Q: What does WC give for TiVC (100) (I4̄m2, tetragonal) (4.1 Å thin film)?
A: The electron work function is 3.39 eV.

Q: What does r2SCAN+D3(BJ) give for Ag₃ClF₅ (Imm2, orthorhombic)?
A: The D(E) averaged from about 0.4 eV below to about 0.4 eV above E_F is 0.627 states/eV per atom.

Q: What does HSE06 hybrid DFT give for Sr₃SeTe₂ (001) (Immm, orthorhombic) (20.6 Å thin film)?
A: The electron affinity χ is 2.63 eV.

Task: estimate the HSE06 hybrid DFT result for Cs₆Li₉S₂Br₁₃ (Cm, monoclinic) (near configuration).
Answer: lattice parameter along the a axis 15.48 Å, b lattice parameter 13.44 Å, c-axis lattice parameter 10.03 Å and shortest S–S distance 2.129 Å